DFT results

IrTeI (space group No. 147); HSE06; calculated band gap Eg: 1.12 eV
CsAcF4 (space group No. 166); DD-r2SCANH with spin-orbit coupling; calculated band gap Eg: 10.71 eV
alpha-lead tin fluoride (space group No. 129); G0W0 with spin-orbit coupling; calculated band gap Eg: 5.21 eV [experimental value: PbSnF4 (fluorite, Fm-3m): band gap = 3.5 eV (quenched to room temperature)]
Rb3SbO2Cl4 (space group No. 127); DD-r2SCANH with spin-orbit coupling; calculated band gap Eg: 4.58 eV
Cu2ScAlS4 (space group No. 82); HSE06; calculated band gap Eg: 2.79 eV
AgTiF5 (space group No. 5); r2SCAN; calculated band gap Eg: 2.89 eV
TcBr4 (technetium tetrabromide) (space group No. 13); HSE06; calculated band gap Eg: 2.23 eV
Mg2CrRuO6 (space group R3); r2SCAN+U; calculated band gap Eg: 1.21 eV
ScAlCO (space group P-3m1); HSE06; calculated band gap Eg: 1.08 eV
RbDySe2 (space group No. 166); HSE06 (remark: 4f levels left out); calculated band gap Eg: 2.73 eV
Na2Fe(SO4)2 (space group No. 2); r2SCAN; calculated band gap Eg: 1.09 eV
Li7Ge2O6F3 (space group No. 162); r2SCANh; calculated band gap Eg: 6.93 eV
CsYCuSe3 (space group Cmcm); r2SCAN+rVV10; calculated band gap Eg: 0.00 eV
Ag2PdCl6 (space group No. 12); HSE06; calculated band gap Eg: 0.92 eV
Li7N2Cl (space group Imm2); r2SCANh; calculated band gap Eg: 3.14 eV
TlSr2TaO6 (space group No. 87); HSE06; calculated band gap Eg: 3.83 eV